We ran r2SCAN on a Ga atom (neighbours O at 1.82, 1.86 and 1.94 Å; H at 1.62 Å; nearest metal Ga at 2.94 Å; 1.62 Å from the defect) at interstitial H (charge -1; as H on metal; nearest metals Ga at 1.6 Å, Zn at 1.8 Å, Ga at 3.0 Å, Zn at 3.2 Å and Ga at 3.3 Å) in InGaZnO4 (amorphous, low density, 5.24 g/cm³) (remark: such values missed their lab check; a learned potential made the glass; usually not the lowest form at this charge) and found that its C_Q (e²qQ/h) of ⁷¹Ga is 32.3 MHz and its quadrupole asymmetry parameter η is 0.18.